Calculations on MoOBr* on Mo₃Si(110) (Si-terminated) with 11.8 O per nm² pre-adsorbed (lateral cell area: 1.35 nm²) with rev-vdW-DF2 (remark: the surface itself rearranges; the layer rearranges into a higher form than its reference, and a lower one may exist; the layer has a lower arrangement that the search missed) yield a minimum bond length from adsorbed-species molybdenum to surface silicon of 2.35 Å, a shortest adsorbate-surface Mo-Mo bond length of 2.83 Å, a minimum bond length from adsorbed-species oxygen to surface silicon of 1.67 Å, a minimum bond length from adsorbed-species oxygen to surface molybdenum of 2.29 Å, a Mo–Br bond distance in the adsorbate of 2.40 Å and a Mo–O bond distance in the adsorbate of 2.02 Å.